reidite (ZrSiO4) in I41/a, Sb substituting for Zr, 1 in 4 by MACE-MPA-0 (machine-learned potential) => energy of substitution 7.14 eV
Ba2IrPt3Ge4 in P-4m2, Sr substituting for Ba, 1 in 8 by HSE => energy of substitution -0.35 eV
hexagonal Au13In3 in P-6m2, cadmium incorporated on the indium sublattice (site 1 of 2), 1/6 substitution by MACE-MPA-0 (machine-learned potential) => energy of substitution -0.07 eV
monoclinic ZrNbSn2S8 in Pm, gallium incorporated on the tin sublattice (site 2 of 2), 1/8 substitution by r2SCAN+D3(BJ)+SOC (remark: doubtful: it includes the strain energy of another functional's geometry) => energy of substitution -0.40 eV
cubic YB6 in Pm-3m, gallium incorporated on the boron sublattice, 1/24 substitution by r2SCAN+SOC (remark: doubtful: it includes the strain energy of another functional's geometry) => energy of substitution 3.44 eV
rhombohedral Zn7S4Se3 in R3, arsenic incorporated on the selenium sublattice, 1/6 substitution by r²SCAN => energy of substitution 2.44 eV
orthorhombic TaFeSi in Pnma, molybdenum incorporated on the tantalum sublattice, 1/8 substitution by r2SCAN+SOC (remark: doubtful: it includes the strain energy of another functional's geometry) => energy of substitution 0.65 eV
monoclinic Si2CN4 in Pc, palladium incorporated on the silicon sublattice, 1/8 substitution by LDA (remark: doubtful: it includes the strain energy of another functional's geometry) => energy of substitution 7.51 eV
rhombohedral Ga4AlP3As2 in R3m, silicon incorporated on the gallium sublattice (site 1 of 4), 1/16 substitution by GGA-PBEsol => energy of substitution 1.22 eV
orthorhombic Ge2Si in C2221, aluminum incorporated on the germanium sublattice (site 2 of 3), 1/32 substitution by r²SCAN => energy of substitution 0.66 eV
triclinic KB3S5 in P1, gallium incorporated on the boron sublattice (site 2 of 3), 1/12 substitution by GGA-PBEsol => energy of substitution -0.03 eV
Rh3Pt4Pd in C2/m, Ru substituting for Rh (next to 8 Pt and 4 Rh), 1 in 12 by GGA-PBEsol => energy of substitution 0.00 eV
Ba5V5O14 in P-3m1, Cr substituting for V (site 2 of 3), 1 in 5 by GGA-PBEsol (remark: doubtful) => energy of substitution 1.04 eV
MgAl2O4 in Cmcm, Cd substituting for Mg, 1 in 6 by SCAN+rVV10 (remark: doubtful: it includes the strain energy of another functional's geometry) => energy of substitution 4.49 eV
trigonal Zr3TiSb2As2 in P3m1, hafnium incorporated on the zirconium sublattice (site 2 of 3), 1/12 substitution by MS-PBEl => energy of substitution 0.43 eV
trigonal Pd2InS3 in P-3m1, tin incorporated on the indium sublattice, 1/6 substitution by r2SCAN+rVV10 => energy of substitution 0.45 eV
Bi2O2Te in I4/mmm, Rh substituting for Bi, 1 in 10 by GGA-PBEsol => energy of substitution 2.52 eV
triclinic Hf3MoC4 in P-1, silicon incorporated on the carbon sublattice (next to 5 Hf and 1 Mo), 1/16 substitution by GGA-PBEsol => energy of substitution 3.08 eV
tetragonal SrPd2GaSi in P4/nmm, indium incorporated on the silicon sublattice, 1/8 substitution by PET-OMat-S (machine-learned potential) => energy of substitution 0.23 eV
tetragonal Zr4NbZn3 in P4/mmm, chromium incorporated on the niobium sublattice, 1/4 substitution by r²SCAN (remark: doubtful: a missing or small moment may come from starting with too little spin, or none) => energy of substitution 0.53 eV
AlB2-type TaB2, hafnium incorporated on the tantalum sublattice, 1/8 substitution by HSE (remark: doubtful: it includes the strain energy of another functional's geometry) => energy of substitution -1.10 eV
cubic FrVN2 in Fd-3m, tantalum incorporated on the vanadium sublattice, 1/8 substitution by r²SCAN => energy of substitution -0.65 eV
tetragonal Nb5Se4 in I4/m, rhenium incorporated on the niobium sublattice (7-fold site), 1/15 substitution by HSE => energy of substitution 2.48 eV
tetragonal SrVCoP2 in I-4m2, manganese incorporated on the cobalt sublattice, 1/5 substitution by MACE-MPA-0 (machine-learned potential) => energy of substitution 0.17 eV